DFT results

Formula  Functional  Remark  Result
PbI2 monolayer in contact with Mo(111)  r2SCAN+rVV10 with HSE06 band edges  this method failed a lab check: a barrier's change between two contacts, against spectra  hole injection barrier 2.85 eV
P63/mmc Mg(0001) on P63/mmc Lu(0001)  r2SCAN+rVV10  -  work of separation (WoS) 2.00 J/m2; shortest interatomic distance across the interface 3.06 Å; contact potential difference (CPD) 0.310 eV